RPBE run on diffusion of the pair of substitutional W and a vacancy on Al sites along the Σ5 (310)[001] symmetric tilt grain boundary in CsCl-type RhAl (remark: not checked against measurements; not relaxed in its magnetic state) finished: energy of the defect at the boundary minus that of the same defect in bulk RhAl = -1.09 eV